HSE run on an adatom of In on free-standing monolayer GaS (remark: such sites, shapes and spins missed their lab check) finished: elevation of the indium atom above the sheet's outer plane of atoms with charge 0 = 2.29 Å, atomic charge of In by Bader partitioning, total charge 0 = 0.65 e, total spin magnetization for charge state -1 = 0.0 Bohr magnetons, nearest-neighbor In–S distance in charge state -1 = 2.75 Å, elevation of the indium atom above the sheet's outer plane of atoms with charge -1 = 2.22 Å, atomic charge of In by Bader partitioning, total charge -1 = 0.63 e